compound, symmetry, case, functional, remark, result
MoCrNa₂O₄, #10, -, r2SCAN+rVV10, -, density of states N(E) averaged over approximately EF ± 0.4 eV 0.088 states/eV per atom; spin polarisation in the vicinity of the Fermi level -29.83 %; maximum local spin moment 2.652 Bohr magnetons
PbCo2F6, P-31m, "neutral F vacancy, 27-atom cell", BLYP, -, total spin magnetic moment of the cell 17 Bohr magnetons; maximum local spin moment 2.678 Bohr magnetons
aluminum trichloride, #148, "2D slab, 2 monolayers", HSE06+D3, -, mean nearest-neighbor separation 2.319 Å; vertical distance between the top and bottom atoms 8.669 Å; average spacing between adjacent layers 6.021 Å
Au₃Sc₄Ge, #166, "(101̄0) slab, t_film = 6.8 Å", TASK, -, calculated bandgap 0.00 eV
ZnCaP, #12, -, N12, doubtful, CBM effective mass 1.04 m₀
RuAgF6, P-31c, "Ir substituting for Ru, 1 in 6", optB88-vdW, -, total spin magnetic moment of the cell 17 Bohr magnetons; maximum local spin moment 1.909 Bohr magnetons
WSi₂O₆, #15, -, r2SCAN, -, calculated minimum direct energy gap 0.475 eV
AgCu3Au4Sn4, C2/m, "(010) surface, 19.6 Å film", SG4, -, E_vac − EF 4.47 eV
Ag₄Zr, #12, -, vdW-DF3-opt2, -, volume 18.0 Å³/atom
SnGe₂, #141, "(101) slab, film thickness: 8.2 Å, termination: H", N12, -, conduction band minimum below the vacuum level 3.90 eV
TaHf₂SSe₅, #8, "2D slab, 2 monolayers", HSE12s, -, density of states N(E) averaged over approximately EF ± 0.2 eV 0.271 states/eV per atom
CuNbTi, #129, -, HSE06, -, calculated bandgap 0.00 eV